Task: estimate the HSE06 result for a Te dopant on a C site in 3C-SiC (Δμ_i = 0 for all elements, relative to the elemental phases) (remark: not checked against measurements).
Answer: formation energy for E_F in the middle of the band gap 5.70 eV, energetically most favorable charge state, Fermi level halfway between VBM and CBM 2 e, charge-state +2 formation energy (E_F at the VB maximum) 3.47 eV, charge-state +1 formation energy (E_F at the VB maximum) 5.34 eV and charge-state 0 formation energy (E_F at the VB maximum) 7.51 eV

Q: What does HSE06 give for a Ga dopant on a B site in cubic BP (Δμ_i = 0 for all elements, relative to the elemental phases) (remark: not checked against measurements)?
A: The formation energy for E_F in the middle of the band gap is 2.04 eV, the energetically most favorable charge state, Fermi level halfway between VBM and CBM is 0.00 e and the charge-state 0 formation energy (E_F at the VB maximum) is 2.04 eV.

Task: estimate the HSE06 result for In on Ge's site in rutile GeO2 (P42/mnm) (with the pure elements as reservoirs) (remark: not checked against measurements).
Answer: formation energy for E_F in the middle of the band gap 2.11 eV, energetically most favorable charge state, Fermi level halfway between VBM and CBM -1 e, charge-state 0 formation energy (E_F at the VB maximum) 3.78 eV and charge-state -1 formation energy (E_F at the VB maximum) 4.01 eV

Q: What does rev-vdW-DF2 with HSE06 band edges give for a La dopant on an Al site in monoclinic ScAl7N8 (Cm) (alloy with ordered site occupancy, 2a crystallographic site with 4 adjacent nitrogen atoms, 1.91 Å away on average, μ_i set to the energy per atom of each pure element) (remark: not converged with the cell's size; not checked against measurements)?
A: The formation energy for E_F in the middle of the band gap is 2.61 eV and the energetically most favorable charge state, Fermi level halfway between VBM and CBM is 0.00 e.

Q: What does HSE06 give for a C dopant on an As site in GaAs (Δμ_i = 0 for all elements, relative to the elemental phases) (remark: not checked against measurements)?
A: The formation energy for E_F in the middle of the band gap is 2.53 eV, the energetically most favorable charge state, Fermi level halfway between VBM and CBM is -1 e and the charge-state -1 formation energy (E_F at the VB maximum) is 3.21 eV.

Task: estimate the HSE06 result for a Mn dopant on a Si site in zinc-blende GeSi (F-43m) (Δμ_i = 0 for all elements, relative to the elemental phases) (remark: a hybrid suits this metal reservoir poorly; not checked against measurements).
Answer: formation energy for E_F in the middle of the band gap 1.27 eV, energetically most favorable charge state, Fermi level halfway between VBM and CBM -1 e, charge-state 0 formation energy (E_F at the VB maximum) 1.36 eV, charge-state -1 formation energy (E_F at the VB maximum) 1.82 eV and charge-state -2 formation energy (E_F at the VB maximum) 2.65 eV

Q: What does rev-vdW-DF2 with HSE06 band edges give for a Cu interstitial in α-TeO2 (P41212) (Δμ_i = 0 for all elements, relative to the elemental phases) (remark: a lower state may be missing; not checked against measurements)?
A: The formation energy for E_F in the middle of the band gap is 1.21 eV and the energetically most favorable charge state, Fermi level halfway between VBM and CBM is 1 e.

Q: What does r2SCAN+rVV10 with HSE06 band edges give for an Al interstitial in alpha-MoTe2 (Δμ_i = 0 for all elements, relative to the elemental phases) (remark: a lower state may be missing; not checked against measurements)?
A: The formation energy for E_F in the middle of the band gap is 1.71 eV and the energetically most favorable charge state, Fermi level halfway between VBM and CBM is 1 e.

Q: What does HSE06 give for an Au dopant on a W site in tungstenite (WS2) (P63/mmc) (Δμ_i = 0 for all elements, relative to the elemental phases) (remark: a hybrid suits this metal reservoir poorly; not checked against measurements)?
A: The formation energy for E_F in the middle of the band gap is 7.16 eV, the energetically most favorable charge state, Fermi level halfway between VBM and CBM is -1 e, the charge-state 0 formation energy (E_F at the VB maximum) is 7.46 eV and the charge-state -1 formation energy (E_F at the VB maximum) is 7.96 eV.

Task: estimate the rev-vdW-DF2 with HSE06 band edges result for interstitial Na in GeSi3 (P-4m2) (an ordered alloy, with the pure elements as reservoirs) (remark: a lower state may be missing; not checked against measurements).
Answer: formation energy for E_F in the middle of the band gap 1.43 eV and energetically most favorable charge state, Fermi level halfway between VBM and CBM 1 e

Q: What does HSE06 give for a S dopant on a N site in hexagonal BN (Δμ_i = 0 for all elements, relative to the elemental phases) (remark: not checked against measurements)?
A: The formation energy for E_F in the middle of the band gap is 4.75 eV, the energetically most favorable charge state, Fermi level halfway between VBM and CBM is 1 e, the charge-state +1 formation energy (E_F at the VB maximum) is 1.99 eV, the charge-state 0 formation energy (E_F at the VB maximum) is 5.99 eV and the charge-state -1 formation energy (E_F at the VB maximum) is 10.39 eV.

Task: estimate the HSE06 result for a S dopant on an O site in monoclinic Ga2O3 (Wyckoff position 4i, 3-fold coordinated by Ga at 1.91 Å on average, Δμ_i = 0 for all elements (elemental references)) (remark: not checked against measurements).
Answer: formation energy for E_F in the middle of the band gap 3.20 eV, energetically most favorable charge state, Fermi level halfway between VBM and CBM 0.00 e, charge-state +2 formation energy (E_F at the VB maximum) 0.08 eV and charge-state 0 formation energy (E_F at the VB maximum) 3.20 eV